| Compound | System | Method | Remark | Result |
|---|---|---|---|---|
| amorphous SiO<sub>2</sub> with 4.1 OH per 100 Å² of surface | reaction O-H* + Mo(NtBu)2(NMe2)2 → O-Mo(NtBu)2(NMe2)* + HNMe2 (Mo(NtBu)2(NMe2)2 = bis(tert-butylimido)bis(dimethylamido)molybdenum) at a full inhibitor layer of bis(dimethylamino)dimethylsilane (bound by SiMe2(NMe2)2 + H* → SiC4H12N* + C2H7N; 2.1 per nm²), less one molecule per cell,, A = 1.45 nm² per cell | rev-vdW-DF2//r²SCAN+rVV10 | not checked against measurements; from a constrained structure, not a true saddle; one patch of a glass that a learned potential made; the reference layer relaxed to a lower form; the slab has a lower form | E<sub>TS</sub> relative to the separated reactants -0.32 eV; reaction barrier from the adsorbed state 0.50 eV |
| bare Ru(0001) | reaction Ti(NMe2)4 → Ti(NMe2)3* + NMe2* (Ti(NMe2)4 = tetrakis(dimethylamido)titanium) at a full inhibitor layer of acetylacetone (enol) (bound by Hacac → C5H7O2* + ½ H2; 2.5 per nm²), 1.57 nm² cell | r²SCAN+rVV10 | not checked against measurements; from a constrained structure, not a true saddle; the inhibitors move aside, over an unknown barrier | E<sub>TS</sub> relative to the separated reactants 1.63 eV; reaction barrier from the adsorbed state 2.55 eV; E<sub>TS</sub>(inhibited) − E<sub>TS</sub>(uninhibited), each at its best site 4.62 eV |
| W (110), bare | reaction HfCp(NMe2)3 → C11H22HfN3* + H* (by C-H scission; HfCp(NMe2)3 = (cyclopentadienyl)tris(dimethylamido)hafnium) at a full inhibitor layer of trimethylamine (bound by NMe3 → C3H8N* + ½ H2; 3.4 per nm²), less one molecule per cell,, A = 1.48 nm² per cell | r²SCAN+rVV10 | not checked against measurements | E<sub>TS</sub> relative to the separated reactants -0.15 eV; reaction barrier from the adsorbed state 0.92 eV; E<sub>TS</sub>(inhibited) − E<sub>TS</sub>(uninhibited), each at its best site 3.06 eV; reaction energy before product desorption, relative to the separated reactants -0.87 eV |
| non-crystalline Si<sub>3</sub>N<sub>4</sub> with 4.3 surface NH<sub>2</sub> and 4.3 surface NH per square nanometer | reaction [C5H9O2]* + Ru(EtCp)2 → EtCp* + [C5H9O2]Ru(EtCp) (Ru(EtCp)2 = bis(ethylcyclopentadienyl)ruthenium) at a full inhibitor layer of pivalic acid (bound by tBuCOOH + NH2* → C5H9O2* + NH3; 3.4 per nm²), less one molecule per cell,, A = 1.16 nm² per cell | HSE06-D3(BJ)//r²SCAN+rVV10 | not checked against measurements; from a constrained structure, not a true saddle; its edge-sharing tetrahedra may be unusually reactive; one patch of a glass that a learned potential made; the slab has a lower form | E<sub>TS</sub> relative to the separated reactants 5.76 eV; reaction barrier from the adsorbed state 6.61 eV |